formula  symmetry  system  theory  remark  result  observed
Sb2PoTe2  R-3m  -  r²SCAN+rVV10  -  formation energy per atom -0.1 eV per atom  -
SrGePN3  P2_1  -  r²SCAN+rVV10  -  net magnetization 0.0 μB/atom  -
CoO  C2/m  -  r²SCAN+U  -  bulk modulus B_0 192 GPa  CoO (rock salt, Fm-3m): bulk modulus = 183.9 GPa (single crystal, 303 K, adiabatic, Hill average, ultrasonic pulse)
NdPd3H4  P-4n2  -  r²SCAN+rVV10  -  mass density 9.05 g cm⁻³; formation energy ΔE_cp relative to the most competing phases 12 meV/atom; DOS at the Fermi level 0.04 per eV per atom  -
TiWN2 (titanium tungsten nitride)  P6_3/mmc  (10-13) surface plane  r2SCAN  -  WF 3.4 eV  -
AlMo2(BO3)3  P-3c1  double counting: following, bands: r2scan, kelvin: 600  r²SCAN+DMFT at 600 K, paramagnetic  -  largest dynamically screened local magnetic moment along a single axis in the paramagnetic phase (DMFT) 2.87 Bohr magnetons  -
Ag2HgMoS4 (silver mercury molybdenum sulfide)  I-42m  (101) surface plane  r2SCAN  -  WF 5.9 eV  -
MgFeGa  Cmcm  -  r2SCAN  -  V/N 15 Å3/atom  -
Ag2Fe2ZrO5 (silver iron zirconium oxide)  P1  -  r²SCAN+U  the magnetic order is undecided  net magnetization 0.4 μB/atom  -
FeSeF7  P2_1  -  r²SCAN+U+rVV10  -  V/N 14 Å3/atom  -
B14Se5  Cm  -  HSE06  -  computed energy gap 2.9 eV  -
Li2Mn2GeO5  Imm2  -  HSE06  -  computed lowest direct bandgap 1.59 eV  -